Simulation summary

Within r²SCAN, Sn replacing In near the interface of an amorphous HfO2 layer on amorphous In2O3 (distance from interface 1 into the amorphous In2O3: 3.0 Å) (remark: one site in one model; the glass itself may hold the carrier; includes a wider rearrangement of the stack; the same calculation in HSE06 missed its lab check) is found to have a thermodynamic transition level ε(+3/+1) relative to the valence band maximum of amorphous In2O3 of 0.38 eV.